Computed values

formula; functional; remark; result
Pt2Ge on diamond(111); r2SCAN with HSE06 band edges; this method failed its lab check; "E_c − E_F at the interface 4.31 eV; E_F − E_v at the interface 0.98 eV"
V(110)/β-YF3-type YF3(010); r2SCAN+rVV10 with HSE06 band edges; -; E_c − E_F at the interface 3.29 eV